First-principles data

With r2SCAN, we obtain for orthorhombic CaAlO(BO₃) (#37) a stiffness matrix element C44 of 14.1 GPa, a stiffness matrix element C55 of 43.0 GPa and a stiffness matrix element C66 of 31.0 GPa.
With r2SCAN, we obtain for LiZnSb (F-43m) a stiffness matrix element C11 of 80.4 GPa, a stiffness matrix element C12 of 31.0 GPa and a stiffness matrix element C44 of 37.5 GPa.
With r2SCAN, we obtain for monoclinic La₃YSc₄O₁₂ (#6) a stiffness matrix element C46 of -3.6 GPa.
Calculations on BaSrMgSi2O7 (P21) with r2SCAN yield a stiffness matrix element C11 of 139 GPa, a stiffness matrix element C12 of 59.3 GPa, a stiffness matrix element C13 of 62.1 GPa, a stiffness matrix element C22 of 152 GPa, a stiffness matrix element C23 of 69.9 GPa and a stiffness matrix element C33 of 158 GPa.
Calculations on cubic ordered In₀.₈₇₅Al₀.₁₂₅P (#216) with r2SCAN+rVV10 and r2SCAN yield a stiffness matrix element C11 of 104 GPa, a stiffness matrix element C12 of 58.1 GPa and a stiffness matrix element C44 of 47.6 GPa.
Calculations on monoclinic Ge₄SiS₆ (#9) with r2SCAN+rVV10 and r2SCAN yield a stiffness matrix element C11 of 25.0 GPa, a stiffness matrix element C12 of 8.3 GPa, a stiffness matrix element C13 of 10.9 GPa, a stiffness matrix element C22 of 48.1 GPa, a stiffness matrix element C23 of 17.0 GPa and a stiffness matrix element C33 of 37.8 GPa.
With r2SCAN and PBEsol+U, we obtain for tetragonal Mg₂RuO₄ (#91) a stiffness matrix element C11 of 275 GPa, a stiffness matrix element C12 of 94.5 GPa, a stiffness matrix element C13 of 131 GPa, a stiffness matrix element C33 of 214 GPa, a stiffness matrix element C44 of 81.6 GPa and a stiffness matrix element C66 of 50.0 GPa.
Calculations on RbCd(NO2)3 (R3) with r2SCAN yield a stiffness matrix element C15 of -0.4 GPa.
With r2SCAN+rVV10 and r2SCAN, we obtain for monoclinic BiS₂ (#4) a stiffness matrix element C11 of 84.5 GPa, a stiffness matrix element C12 of 9.3 GPa, a stiffness matrix element C13 of 37.9 GPa, a stiffness matrix element C22 of 71.8 GPa, a stiffness matrix element C23 of 15.0 GPa and a stiffness matrix element C33 of 77.0 GPa.
With r2SCAN, we obtain for orthorhombic NH₄LiBeF₄ (#33) a stiffness matrix element C11 of 54.4 GPa, a stiffness matrix element C12 of 23.6 GPa, a stiffness matrix element C13 of 32.1 GPa, a stiffness matrix element C22 of 49.7 GPa, a stiffness matrix element C23 of 29.1 GPa and a stiffness matrix element C33 of 55.7 GPa.
With r2SCAN+rVV10 and r2SCAN, we obtain for orthorhombic Ag₂GeTe₃ (#36) a stiffness matrix element C11 of 65.4 GPa, a stiffness matrix element C12 of 38.5 GPa, a stiffness matrix element C13 of 33.2 GPa, a stiffness matrix element C22 of 65.8 GPa, a stiffness matrix element C23 of 32.8 GPa and a stiffness matrix element C33 of 77.0 GPa.
Calculations on orthorhombic BaNdGaO₄ (#19) with r2SCAN yield a stiffness matrix element C44 of 57.1 GPa, a stiffness matrix element C55 of 67.9 GPa and a stiffness matrix element C66 of 34.3 GPa.
Calculations on monoclinic Sr₈PtSi₂O₁₄ (#5) with r2SCAN yield a stiffness matrix element C46 of 4.0 GPa.
With r2SCAN+U and HSE06, we obtain for tetragonal BiCoO₃ (#99) a stiffness matrix element C11 of 183 GPa, a stiffness matrix element C12 of 96.5 GPa, a stiffness matrix element C13 of 48.9 GPa, a stiffness matrix element C33 of 102 GPa, a stiffness matrix element C44 of 19.9 GPa and a stiffness matrix element C66 of 92.9 GPa.
Calculations on tetragonal ordered Al₂CSe₀.₅S₀.₅ (#82) with r2SCAN yield a stiffness matrix element C16 of 0.2 GPa.
With r2SCAN+U and HSE06, we obtain for rhombohedral BiNi₂InO₆ (#146) a stiffness matrix element C15 of -0.4 GPa.